{"formula": "Cu1 In1", "sg": "P3m1", "xc": "PBE+D3(BJ)", "electronic density of states near the Fermi level (within about 0.2 eV) [states/eV per atom]": 0.364, "mean Fermi velocity ⟨v_F⟩ [10⁵ m/s]": 8.930}
{"formula": "Ba2 O6 Ru1 Ti1", "sg": "Fm-3m", "xc": "r²SCAN", "electronic density of states near the Fermi level (within about 0.2 eV) [states/eV per atom]": 0.215, "spin polarization near the Fermi level [%]": -100, "largest local magnetic moment (spin contribution) [Bohr magnetons]": 1.125}
{"formula": "S6 Sn2 Ta1", "sg": "P-3m1", "xc": "rev-vdW-DF2", "electronic density of states near the Fermi level (within about 0.2 eV) [states/eV per atom]": 0.243}
{"formula": "SrPd2As2", "sg": "I4/mmm", "xc": "DFT-LDA", "electronic density of states near the Fermi level (within about 0.2 eV) [states/eV per atom]": 0.384}